First-principles data

| Crystal | Space group | Functional | D(E) averaged from about 0.2 eV below to about 0.2 eV above E_F [states/eV per atom] |
|---|---|---|---|
| Ti2Ni3 | C2/m | rev-vdW-DF2 | 0.969 |